compound	space group	case	functional	specific surface energy [J/m^2]
silver thioarsenate (100)	I-42m, #121	8.4 Å film	PBEsol	0.37
Zn2SnGeAs4 (100)	I-4, #82	5.7 Å film	r2SCAN+D3(BJ)	0.96